amorphous In-Ga-Zn oxide (In:Ga:Zn = 1:2:1), Zn atom (neighbours O at 1.93, 1.93, 2.07, 2.09 and 2.26 Å; nearest metal Ga at 2.93 Å; 2.7 Å from the defect) at interstitial H (charge +1; as a hydroxyl; nearest metals In at 2.6 Å, Zn at 2.7 Å, In at 2.8 Å, Zn at 2.9 Å and In at 3.0 Å) by r2SCAN (remark: not checked against measurements; a learned potential made the glass; without the cell's charged background, about 0.2 eV higher per unit of positive charge; with the core hole its sign may differ) → initial-state Zn 1s core-level binding energy shift relative to the Zn average in the defect-free film -0.28 eV, Zn 1s binding energy shift without final-state effects, relative to the same atom in the absence of the defect 0.45 eV
a-GaZnO (Ga:Zn = 1:5), Zn atom (bonded to 4 O; 3.12 Å from the defect) at an O vacancy holding one H (charge +1; as H on metal; the missing O was bonded to 1 Ga and 2 Zn; nearest metals Zn at 1.7 Å, Zn at 1.9 Å, Ga at 2.4 Å, Zn at 2.8 Å and Zn at 2.8 Å) by r2SCAN (remark: not checked against measurements; a learned potential made the glass; without the cell's charged background, about 0.2 eV higher per unit of positive charge; with the core hole its sign may differ) → initial-state Zn 1s core-level binding energy shift relative to the Zn average in the defect-free film -0.01 eV, Zn 1s binding energy shift without final-state effects, relative to the same atom in the absence of the defect -0.04 eV